Compound; Symmetry; Functional; Result
Ba2Rh2Ir3B4; Fmmm; r2SCAN; "electrons per atom (filled shells, B 2p) 2.5; band centre from the Fermi level (filled shells, B 2p) -3.80 eV"
Ti5VC4; C2/m; r2SCAN; "electrons per atom (filled shells, Ti 3d) 2.8; band centre from the Fermi level (filled shells, Ti 3d) -2.52 eV; electrons per atom (filled shells, V 3d) 3.7; band centre from the Fermi level (filled shells, V 3d) -3.17 eV; electrons per atom (filled shells, C 2p) 3.4; band centre from the Fermi level (filled shells, C 2p) -3.75 eV"
Ag₅As; Cmmm; r2SCAN; "electrons per atom (filled shells, Ag 4d) 9.9; band centre from the Fermi level (filled shells, Ag 4d) -4.68 eV; electrons per atom (filled shells, As 4s) 1.9; band centre from the Fermi level (filled shells, As 4s) -10.74 eV; electrons per atom (filled shells, As 4p) 4.0; band centre from the Fermi level (filled shells, As 4p) -3.22 eV"
AlFe₆Si; P4/mmm; r2SCAN; "electrons per atom (filled shells, Fe 3d) 6.8; band centre from the Fermi level (filled shells, Fe 3d) -2.87 eV; electrons per atom (filled shells, Al 3p) 2.6; band centre from the Fermi level (filled shells, Al 3p) -4.08 eV; electrons per atom (filled shells, Si 3p) 3.2; band centre from the Fermi level (filled shells, Si 3p) -4.82 eV"
ScV6Ga6; Immm; r2SCAN; "electrons per atom (filled shells, Sc 3d) 1.9; band centre from the Fermi level (filled shells, Sc 3d) -1.60 eV; electrons per atom (filled shells, V 3d) 3.9; band centre from the Fermi level (filled shells, V 3d) -1.45 eV; electrons per atom (filled shells, Ga 4s) 1.2; band centre from the Fermi level (filled shells, Ga 4s) -6.31 eV"
Rb₂H₂Cl₃F; Fmm2; r2SCAN; "electrons per atom (filled shells, F 2p) 5.6; band centre from the valence band top (filled shells, F 2p) -4.07 eV"
InNiGd; P6̄2m; r2SCAN; "electrons per atom (filled shells, In 5s) 1.1; band centre from the Fermi level (filled shells, In 5s) -5.86 eV; electrons per atom (filled shells, In 5p) 2.3; band centre from the Fermi level (filled shells, In 5p) -2.44 eV"
Au₂MgSrSi; I4̄m2; r2SCAN; "electrons per atom (filled shells, Au 5d) 9.7; band centre from the Fermi level (filled shells, Au 5d) -5.17 eV; electrons per atom (filled shells, Si 3p) 3.6; band centre from the Fermi level (filled shells, Si 3p) -3.05 eV"
SnAlLa; P6̄m2; r2SCAN; "electrons per atom (filled shells, La 5d) 2.3; band centre from the Fermi level (filled shells, La 5d) -1.97 eV; electrons per atom (filled shells, La 4f) 0.1; band centre from the Fermi level (filled shells, La 4f) -1.69 eV; electrons per atom (filled shells, Al 3p) 2.1; band centre from the Fermi level (filled shells, Al 3p) -3.10 eV"
Hf6FeSi2; P-62m; r2SCAN; "electrons per atom (filled shells, Hf 5d) 3.1; band centre from the Fermi level (filled shells, Hf 5d) -1.87 eV; electrons per atom (filled shells, Fe 3d) 6.8; band centre from the Fermi level (filled shells, Fe 3d) -2.33 eV; electrons per atom (filled shells, Si 3p) 3.1; band centre from the Fermi level (filled shells, Si 3p) -2.87 eV"
double perovskite RuGdSr₂O₆; -; r2SCAN; "electrons per atom (filled shells, Gd 5d) 1.3; band centre from the valence band top (filled shells, Gd 5d) -3.04 eV; electrons per atom (filled shells, Gd 4f) 7.1; band centre from the valence band top (filled shells, Gd 4f) -2.47 eV; electrons per atom (filled shells, Ru 4d) 5.5; band centre from the valence band top (filled shells, Ru 4d) -4.14 eV"
Cs2CoPd2Se4; Fmmm; r2SCAN+rVV10; "electrons per atom (filled shells, Se 4p) 4.6; band centre from the valence band top (filled shells, Se 4p) -3.25 eV"
Zn2Mn3O8; P63mc; r2SCAN+U; "electrons per atom (filled shells, Zn 3d) 9.9; band centre from the valence band top (filled shells, Zn 3d) -4.49 eV; electrons per atom (filled shells, Mn 3d) 4.8; band centre from the valence band top (filled shells, Mn 3d) -4.23 eV; electrons per atom (filled shells, O 2p) 5.0; band centre from the valence band top (filled shells, O 2p) -3.34 eV"
Y2Ni4AsP3; P-4m2; r2SCAN; "electrons per atom (filled shells, Y 4d) 2.3; electrons per atom (filled shells, Ni 3d) 8.9; band centre from the Fermi level (filled shells, Ni 3d) -2.55 eV; electrons per atom (filled shells, As 4s) 1.6; band centre from the Fermi level (filled shells, As 4s) -12.24 eV; electrons per atom (filled shells, As 4p) 3.6"
TlIn3Br4; Cmmm; r2SCAN+rVV10; "electrons per atom (filled shells, Tl 6s) 2.0; band centre from the valence band top (filled shells, Tl 6s) -4.92 eV; electrons per atom (filled shells, Tl 6p) 0.8; electrons per atom (filled shells, In 5s) 1.9; band centre from the valence band top (filled shells, In 5s) -3.20 eV; electrons per atom (filled shells, In 5p) 0.8"
C₁₀H₁₁N₃O₅; P1̄; r2SCAN+rVV10; "electrons per atom (filled shells, N 2p) 3.2; band centre from the valence band top (filled shells, N 2p) -5.75 eV"
CuMnGaS4; P4122; r2SCAN; "electrons per atom (filled shells, Ga 4p) 1.7; electrons per atom (filled shells, S 3p) 4.7; band centre from the valence band top (filled shells, S 3p) -3.57 eV"
C11H12FIN4O3; P1; r2SCAN+rVV10; "electrons per atom (filled shells, C 2p) 2.4; band centre from the valence band top (filled shells, C 2p) -6.17 eV; electrons per atom (filled shells, H 1s) 0.6; band centre from the valence band top (filled shells, H 1s) -6.77 eV; electrons per atom (filled shells, O 2p) 4.6; band centre from the valence band top (filled shells, O 2p) -4.66 eV"
Cu8Au2Ge; C2/m; r2SCAN; "electrons per atom (filled shells, Ge 4p) 3.4; band centre from the Fermi level (filled shells, Ge 4p) -3.81 eV"
LaPdSn3; Pmn21; r2SCAN; "electrons per atom (filled shells, La 5d) 2.2; band centre from the Fermi level (filled shells, La 5d) -2.73 eV; electrons per atom (filled shells, La 4f) 0.2; band centre from the Fermi level (filled shells, La 4f) -1.47 eV; electrons per atom (filled shells, Pd 4d) 9.3; band centre from the Fermi level (filled shells, Pd 4d) -3.90 eV"
NiZr₂C; Cmcm; r2SCAN; "electrons per atom (filled shells, Zr 4d) 2.9; band centre from the Fermi level (filled shells, Zr 4d) -2.69 eV; electrons per atom (filled shells, Ni 3d) 8.8; band centre from the Fermi level (filled shells, Ni 3d) -2.47 eV; electrons per atom (filled shells, C 2p) 3.3; band centre from the Fermi level (filled shells, C 2p) -2.84 eV"
C₆H₂₀N₂O₈P₂; P2₁/c; r2SCAN+rVV10; "electrons per atom (filled shells, C 2p) 3.0; band centre from the valence band top (filled shells, C 2p) -3.70 eV; electrons per atom (filled shells, H 1s) 0.6; band centre from the valence band top (filled shells, H 1s) -5.08 eV; electrons per atom (filled shells, P 3p) 1.1; band centre from the valence band top (filled shells, P 3p) -5.02 eV"
Sc₄Ge₂Sb; I4̄2d; r2SCAN; "electrons per atom (filled shells, Sb 5s) 1.6; band centre from the Fermi level (filled shells, Sb 5s) -10.09 eV; electrons per atom (filled shells, Sb 5p) 4.0; band centre from the Fermi level (filled shells, Sb 5p) -3.28 eV"
C₁₁H₁₆N₂O₄S; P2₁; r2SCAN+rVV10; "electrons per atom (filled shells, N 2p) 3.9; band centre from the valence band top (filled shells, N 2p) -6.61 eV; electrons per atom (filled shells, S 3p) 4.0; band centre from the valence band top (filled shells, S 3p) -2.23 eV"
K2YGaI6; R3; r2SCAN+rVV10; "electrons per atom (filled shells, K 3p) 6.0; band centre from the valence band top (filled shells, K 3p) -13.31 eV; electrons per atom (filled shells, Y 4d) 1.8; electrons per atom (filled shells, Ga 4s) 1.9; band centre from the valence band top (filled shells, Ga 4s) -3.26 eV; electrons per atom (filled shells, Ga 4p) 1.1"
BiTaTe2; P1; r2SCAN+rVV10; "electrons per atom (filled shells, Bi 6s) 1.9; band centre from the Fermi level (filled shells, Bi 6s) -10.93 eV; electrons per atom (filled shells, Bi 6p) 2.9; band centre from the Fermi level (filled shells, Bi 6p) -2.65 eV; electrons per atom (filled shells, Ta 5d) 4.2; band centre from the Fermi level (filled shells, Ta 5d) -2.59 eV"
Bi₅AgTe₈; F4̄3m; r2SCAN+rVV10; "electrons per atom (filled shells, Ag 4d) 9.9; band centre from the valence band top (filled shells, Ag 4d) -3.74 eV; electrons per atom (filled shells, Bi 6s) 2.0; band centre from the valence band top (filled shells, Bi 6s) -10.59 eV; electrons per atom (filled shells, Bi 6p) 2.5; electrons per atom (filled shells, Te 5s) 1.9"
Ga₃Pd₂Rh; P4/mmm; r2SCAN; "electrons per atom (filled shells, Ga 4p) 2.1; band centre from the Fermi level (filled shells, Ga 4p) -4.56 eV"
Ni₅CoTi₆; C2/m; r2SCAN; "electrons per atom (filled shells, Ti 3d) 3.0; band centre from the Fermi level (filled shells, Ti 3d) -2.14 eV; electrons per atom (filled shells, Co 3d) 7.8; band centre from the Fermi level (filled shells, Co 3d) -2.50 eV; electrons per atom (filled shells, Ni 3d) 8.8; band centre from the Fermi level (filled shells, Ni 3d) -2.50 eV"
Ag₆Ca₂P₅; I4/mmm; r2SCAN; "electrons per atom (filled shells, Ag 4d) 9.8; band centre from the Fermi level (filled shells, Ag 4d) -5.26 eV; electrons per atom (filled shells, P 3p) 4.2; band centre from the Fermi level (filled shells, P 3p) -4.07 eV"
RuMoBaP₂; I4̄m2; r2SCAN; "electrons per atom (filled shells, P 3p) 3.8; band centre from the Fermi level (filled shells, P 3p) -3.93 eV"
C₁₀H₆OS₂; P2₁2₁2₁; r2SCAN+rVV10; "electrons per atom (filled shells, C 2p) 2.7; band centre from the valence band top (filled shells, C 2p) -5.27 eV; electrons per atom (filled shells, H 1s) 0.7; band centre from the valence band top (filled shells, H 1s) -6.92 eV; electrons per atom (filled shells, O 2p) 4.1; band centre from the valence band top (filled shells, O 2p) -6.31 eV"